DFT results

## rhombohedral magnesium nickel oxide MgNiO2 (space group R-3m), temperature: 300
r²SCAN+U+rVV10 results
remark: without scattering by spins
lattice thermal conductivity in its best direction at 300 K by the Boltzmann equation in r2SCAN+U: 28.01 W/(m K)
mean lattice thermal conductivity with one isotope of each element at 300 K by the Boltzmann equation in r2SCAN+U: 28.59 W/(m K)
lattice thermal conductivity along a at 300 K by the Boltzmann equation in r2SCAN+U: 28.01 W/(m K)
lattice thermal conductivity along b at 300 K by the Boltzmann equation in r2SCAN+U: 28.01 W/(m K)
lattice thermal conductivity along c at 300 K by the Boltzmann equation in r2SCAN+U: 24.31 W/(m K)

## monoclinic thallium vanadium oxide TlV3O8 (space group P2_1/m), temperature: 300
r²SCAN+U results
lattice thermal conductivity in its best direction at 300 K by the Boltzmann equation in r2SCAN+U: 1.45 W/(m K)
mean lattice thermal conductivity with one isotope of each element at 300 K by the Boltzmann equation in r2SCAN+U: 1.10 W/(m K)
share of the heat-carrying phonons' scattering that is by four-phonon collisions at 300 K by the Boltzmann equation in r2SCAN+U: 13.3 %
free path beyond which half of the heat is carried at 300 K by the Boltzmann equation in r2SCAN+U: 1.7 nm
lattice thermal conductivity along a at 300 K by the Boltzmann equation in r2SCAN+U: 1.45 W/(m K)
lattice thermal conductivity along b at 300 K by the Boltzmann equation in r2SCAN+U: 1.38 W/(m K)

## monoclinic copper palladium oxide Cu2PdO3 (space group C2/c), temperature: 300
r²SCAN+U results
remark: without scattering by spins
lattice thermal conductivity in its best direction at 300 K by the Boltzmann equation in r2SCAN+U: 61.23 W/(m K)
mean lattice thermal conductivity with one isotope of each element at 300 K by the Boltzmann equation in r2SCAN+U: 57.68 W/(m K)
lattice thermal conductivity along a at 300 K by the Boltzmann equation in r2SCAN+U: 59.62 W/(m K)
lattice thermal conductivity along b at 300 K by the Boltzmann equation in r2SCAN+U: 55.64 W/(m K)
lattice thermal conductivity along c at 300 K by the Boltzmann equation in r2SCAN+U: 58.07 W/(m K)

## 2H-YCuO2, temperature: 300
r²SCAN+U results
lattice thermal conductivity in its best direction at 300 K by the Boltzmann equation in r2SCAN+U: 29.65 W/(m K)
mean lattice thermal conductivity with one isotope of each element at 300 K by the Boltzmann equation in r2SCAN+U: 23.56 W/(m K)
share of the heat-carrying phonons' scattering that is by four-phonon collisions at 300 K by the Boltzmann equation in r2SCAN+U: 10.3 %
free path beyond which half of the heat is carried at 300 K by the Boltzmann equation in r2SCAN+U: 181.6 nm
lattice thermal conductivity along a at 300 K by the Boltzmann equation in r2SCAN+U: 19.88 W/(m K)
lattice thermal conductivity along b at 300 K by the Boltzmann equation in r2SCAN+U: 19.88 W/(m K)

## monoclinic copper nickel tin oxide Cu2NiSnO4 (space group P2/m), temperature: 300
r²SCAN+U results
remark: without scattering by spins
lattice thermal conductivity in its best direction at 300 K by the Boltzmann equation in r2SCAN+U: 30.98 W/(m K)
mean lattice thermal conductivity with one isotope of each element at 300 K by the Boltzmann equation in r2SCAN+U: 20.35 W/(m K)
lattice thermal conductivity along a at 300 K by the Boltzmann equation in r2SCAN+U: 13.10 W/(m K)
lattice thermal conductivity along b at 300 K by the Boltzmann equation in r2SCAN+U: 15.31 W/(m K)
lattice thermal conductivity along c at 300 K by the Boltzmann equation in r2SCAN+U: 29.25 W/(m K)